{"compound": "Rh growth on Rh(111) by thermal ALD with (1,3-cyclohexadiene)(ethylcyclopentadienyl)rhodium followed by HCHO", "system": "doses: 10 Pa for 2 s then 100 Pa for 10 s, with 5 s purges, chd: 1,3-cyclohexadiene", "method": "a mean-field microkinetic model on rev-vdW-DF2 (worse than guessing on published processes)", "remark": "this model missed its lab check; the model has no sink for the precursor's carbon, so any that stays limits growth; no growth of Rh, with solid C favoured; that may be false, as this functional puts deposition too far uphill", "net GPC (Rh, 200 °C) [atoms/nm²]": 0.0088}
{"compound": "CH₃CH(CH₃)CH₃* → CH₃CH(CH₂)CH₃* + H* step on a θ-CuAl₂(101) slab with mixed Al/Cu termination", "method": "RPBE//rev-vdW-DF2", "remark": "the reactant is unbound in this method, so this means little", "forward barrier Ea,fwd, referenced to the adsorbed reactant [eV]": 1.79}
{"compound": "α-alumina", "system": "Mg(Al)-Zr(Al) complex, lowest-energy structure taken separately for each charge", "method": "HSEsol", "remark": "not checked against measurements", "V_rel (q = +1, EF = VBM) [Å³]": 14.9, "Ω_rel for q = +1 with EF at the conduction-band minimum [Å³]": 22.9}
{"compound": "AlP (F-43m) at a substitutional S doping level of 7.6×10²⁰ cm⁻³ (P-site dopant fraction x = 3.12%)", "system": "neutral dopants in a periodic supercell, undoped r2SCAN lattice parameters", "method": "r²SCAN", "remark": "not checked against measurements", "change in the Fermi level's height above the CBM on including SOC (rigid bands of the undoped host filled with as many electrons) [eV]": 0.000}
{"compound": "a-In-Ga-O (cation ratio In:Ga = 2:1)", "system": "O atom (neighbours Ga at 1.81 Å (which has 4 O), Ga at 1.96 Å (5 O), In at 2.08 Å (6 O)), melt-quench model no. 1, without defects, 1 eV smearing, energy calibration from the experimental ZnO peak position", "method": "LAK with a full core hole on r2SCAN geometries", "remark": "not checked against measurements; a learned potential made the glass", "O K-edge XAS peak cross-section (1st of 2 peaks) [Mb]": 1.01, "cross section at the 2nd of 2 maxima in the O K-edge NEXAFS [Mb]": 0.86}
{"compound": "vitreous Ta₃N₅", "system": "reaction Ta-N + NH3 → Ta-NH2 + H-N of one molecule with one Ta-N bond, one bond selected for low TS and product energies, r = 2.2 Å, CN(attacked Ta) = 6 N, CN(leaving N) = 3 Ta, angles to the bond at the leaving atom 94° and 172°", "method": "PBE0-D3(BJ) on r2SCAN+rVV10 geometries", "remark": "a learned potential made the glass; the attacked bond doesn't fully break", "theoretical transition-state band gap at Γ [eV]": 3.01, "theoretical Γ-point band gap of the product supercell [eV]": 3.02}
{"compound": "alpha-quartz SiO2", "space_group": "P3221", "system": "Hf on Si's site next to Hf on Si's site, charge -1, spin 1/2, about C1 symmetry, nucleus: O with 2 Hf at 1.93 to 1.97 Å, 1.97 Å from the atom with the most spin", "method": "DD-PBE0 on HSE06 geometries", "¹⁷O Fermi contact term [MHz]": -8.98, "uniaxial hyperfine constant b of the oxygen-17 nucleus (A∥ = a + 2b) [MHz]": -11.8, "N↑ − N↓ in the atom's Voronoi cell [electrons]": 0.090}
{"compound": "amorphous In-Ga oxide (In:Ga = 1:2)", "system": "O atom (bonded to 3 Ga; 3.45 Å from the defect) at an O vacancy (charge 0; the missing O was bonded to 3 Ga; nearest metals Ga at 1.5 Å, In at 2.2 Å, Ga at 2.8 Å, Ga at 2.9 Å and Ga at 3.4 Å)", "method": "r²SCAN", "remark": "not checked against measurements; a learned potential made the glass; with the core hole its sign may differ", "initial-state O 1s binding energy relative to the average for oxygen in the defect-free film [eV]": 0.65, "initial-state O 1s core-level shift (CLS) from the same atom's binding energy in the pristine structure [eV]": 0.26}
{"compound": "amorphous phase of In-Ga-Zn-O with 1:2:1 cation stoichiometry", "system": "O atom (bonded to 2 Ga and 1 Zn; 3.34 Å from the defect) at interstitial H (charge +1; as a hydroxyl; nearest metals Ga at 2.5 Å, Ga at 2.5 Å, Zn at 2.9 Å, In at 3.0 Å and In at 3.9 Å)", "method": "r²SCAN", "remark": "such values missed their lab check; a learned potential made the glass; the sign means little, as η is near 1", "electric quadrupole coupling constant C_Q of the O-17 nucleus [MHz]": -5.05, "EFG tensor asymmetry": 0.94}
{"compound": "Si-O bond-breaking step in wet etching of Ga silicate by aqueous H₃PO₄ (cluster model SiF₃-OGa(OH)₂(H₂O))", "system": "3 added explicit waters, c(etchant) = 1 mol/L, along the associative path", "method": "r2SCAN-D4/SMD//B3LYP-D4", "remark": "this method missed its lab check; the change with temperature is unreliable; the metal has fewer neighbors than in many solids, so may react far more easily than its film; the metal may hold too few waters; forms with a further bridge, which can be much lower, were left out", "base-10 logarithm of the per-bond Eyring rate in s⁻¹ at 80 °C and an etchant concentration of 1 mol L⁻¹": 6.1, "base-10 logarithm of the per-bond Eyring rate in s⁻¹ at 160 °C and an etchant concentration of 1 mol L⁻¹": 7.1}
{"compound": "reaction NiCl₂* → NiCl* + Cl* on Ni-terminated δ-Ni₂Si(100) (axes b < a < c) precovered with 5.7 I per nm²", "system": "slab cell with a surface area of 1.05 nm²", "method": "RPBE//rev-vdW-DF2", "remark": "it may split as it lands; the barrier may be too low, as DFT didn't follow the whole path", "forward barrier Ea,fwd, referenced to the adsorbed reactant [eV]": 0.82}
{"compound": "threefold-coordinated Ge atom with one dangling bond and three O neighbours, near the interface between GeO₂ and Ge(111)", "system": "5.9 Å into the a-GeO₂ from interface 2", "method": "HSE", "remark": "one site in one model; this method missed its lab check", "(0/-1) charge transition level above the Ge VBM [eV]": 0.50, "thermodynamic transition level (0/-1), energy below the conduction band minimum of Ge [eV]": 0.16, "(0/-1) charge transition level above the VBM of amorphous GeO₂ [eV]": 3.85, "separation between the amorphous GeO₂ conduction-band edge and the 0/-1 trap level, EC − Et [eV]": 1.34}
{"compound": "the product complex of the gas-phase abstraction Cu(P(CH3)3)(acac) + O → Cu(P(CH2)(CH3)2)(acac) + OH", "system": "triplet; acac: acetylacetonate", "method": "ωB97X-D3(BJ)", "entropy relative to the separated reactants at 298 K and 1 bar [J/(mol K)]": -120.0, "copper–oxygen interatomic distance for the additional bond joining the reactants [Å]": 1.86, "bond order (Mayer) of the additional Cu···O bonding interaction between the reactants": 0.87, "Hirshfeld fragment charge (first reactant) [e]": 0.50, "net unpaired spin population on the atoms from the first reactant": 1.85}
{"compound": "m-hafnium oxide", "system": "W(Hf) center", "method": "r²SCAN", "remark": "the spin is unsure", "no. of unpaired electrons for defect charge -3": 1, "no. of unpaired electrons for defect charge -4": 0.0}
{"compound": "amorphous Al3O3N", "system": "reaction Al-O + NH3 → Al-NH2 + H-O of one molecule with one Al-O bond, at one 1.98 Å bond picked for a low transition state, with the attacked Al bonded to 4 O and 1 N, and the leaving O to 3 Al at angles of 89° and 138° to the bond, at the transition state", "method": "r2SCAN+rVV10", "remark": "a learned potential made the glass; other bonds change too; the attacked bond doesn't fully break; a higher saddle may lie on the way", "Bader charge on the attacked Al atom [e]": 2.48, "net Bader charge on the departing O [e]": -1.56, "partial charge (Bader) on the molecule's N [e]": -1.69, "AIM charge on the hydrogen atom being transferred [e]": 0.59}
{"compound": "Al(N(CH₃)₂)2F(ad) → Al(N(CH₃)₂)F(ad) + N(CH₃)₂(ad) on RuAl(110) (Al/Ru-terminated)", "method": "rev-vdW-DF2", "Al-N bond length in the transition state (breaking bond) [Å]": 2.43, "imaginary frequency of the transition state (magnitude, rigid slab) [cm-1]": 67, "net QTAIM charge on the adsorbate in the transition state [e]": 0.00, "zero-point energy contribution to the forward activation barrier [eV]": -0.05}
{"compound": "Mn monomer at a close-packed step on Ni(100)", "method": "r2SCAN+rVV10", "remark": "this method missed its lab check on metal adatoms", "E_ads at the step foot (vs. free atom, negative = bound) [eV]": -4.210}
{"compound": "O vacancy near the interface between amorphous SiO₂ and monolayer MoS₂, SiO₂ on top", "system": "4.5 Å into the amorphous SiO2 from interface 1, total charge 0, reaction: Si-Si + H2 → Si-H + H-Si", "method": "RPBE", "remark": "one path at one site in one model; may include a change elsewhere in the stack; not checked against measurements", "Ea (forward) [eV]": 2.81, "energy of the transition state relative to the final state [eV]": 2.81, "reaction energy (negative = exothermic) [eV]": -0.01}
{"compound": "Mo3Si", "space_group": "Pm-3n", "system": "Cd on Si's site, rich limits set by the pure elements or spontaneous vacancies, ignoring other compounds", "method": "r²SCAN", "remark": "not checked against measurements", "heat of solution of bulk cadmium at the Mo-rich limit [eV]": 1.37, "heat of solution of bulk cadmium at the Si-rich limit [eV]": 2.69}
{"compound": "a-In-Zn-O (cation ratio In:Zn = 1:2)", "system": "O atom (bonded to 1 In and 2 Zn; 3.83 Å from the defect) at interstitial H (charge +1; as a hydroxyl; nearest metals Zn at 2.5 Å, Zn at 2.5 Å, Zn at 2.7 Å, Zn at 2.7 Å and In at 2.8 Å)", "method": "r²SCAN", "remark": "such values missed their lab check; a learned potential made the glass", "electric quadrupole coupling constant C_Q of the O-17 nucleus [MHz]": 4.31, "EFG tensor asymmetry": 0.10}
{"compound": "(2×1) Ge(100) with Br on every dimer atom, one each", "system": "etch step (*Ge)2(*GeBr)GeBr + F(g) → (*Ge)2GeBrF + *GeBr• (F• breaking the Ge-Ge dimer bond), 1.28 nm² slab cell", "method": "RPBE//r2SCAN+rVV10", "remark": "r2SCAN+rVV10 missed its lab check on barriers; a barrierless path may exist; any barrier to the etchant's arrival is left out; its electronic state is in doubt; semilocal DFT tends to lower or remove radicals' barriers; the saddle covers only a later part of the step; the saddle covers only part of the step", "activation barrier in the reverse direction [eV]": 0.07}
{"compound": "an O vacancy with added F near the interface of amorphous HfO2 on amorphous SiO2 (model 2)", "system": "1.0 Å into the amorphous HfO2 from interface 1", "method": "r²SCAN", "remark": "one site in one model; not checked against measurements", "detachment energy of fluorine as a free atom, with the charge state staying at +1 [eV]": 7.24, "binding energy Eb referenced to an isolated F atom, positive for a bound state, for the Fermi level at the conduction band minimum of amorphous HfO₂ [eV]": 5.91}
{"compound": "adsorbate-free Ru(0001)", "system": "C atom (bonded to H, 2 C and Ru; one of 4 alike) of intact adsorbed tricarbonyl(1,3-cyclohexadiene)ruthenium, surface concentration Γ = 0.99 nm⁻²", "method": "RPBE ΔSCF on r2SCAN+rVV10 geometries", "remark": "not checked against measurements; at best metastable, as a reacted form is lower; a charge-transfer final state, so the main line may lie higher", "core-level C 1s binding-energy shift (relative to C bonded to H, 2 C and Ru in gaseous Ru(chd)(CO)3, a mean over 4 such atoms, after adding the adsorbate-free surface's work function) [eV]": -1.57}
{"compound": "Si₂CN₄ (silicon carbodiimide nitride)", "space_group": "Aea2", "system": "vanadium-on-Si substitution", "method": "DD-RSH-CAM", "remark": "the carriers may be the host's own; a charge may not be stable; this method missed its lab check", "lowest stable charge state [e]": -2}